Calculated properties

With PET-MAD corrected by r2SCAN, by classical dynamics, we obtain for BiNaF4 (space group I41/amd, #141) (element: F, temperature: 800, vacancies: 0) a base-10 logarithm of the fluorine tracer diffusion coefficient (or its upper limit) in the pristine crystal at 800 K from molecular dynamics using a DFT-corrected interatomic potential of -5.48 cm²/s and a base-10 logarithm of the partial ionic conductivity of fluorine at 800 K with no defects introduced (value or upper bound) of -0.35 log₁₀ of S/cm.

With PET-MAD corrected by r2SCAN, by classical dynamics, we obtain for CsBa2Pb3F11 (space group Cm) (element: F, temperature: 800, vacancies: 0) a base-10 logarithm of the fluorine tracer diffusion coefficient (or its upper limit) in the pristine crystal at 800 K from molecular dynamics using a DFT-corrected interatomic potential of -5.05 cm²/s, a base-10 logarithm of the partial ionic conductivity of fluorine at 800 K with no defects introduced (value or upper bound) of -0.11 log₁₀ of S/cm and an activation energy for F diffusion in the perfect crystal from MD with a DFT-corrected potential of 0.36 eV.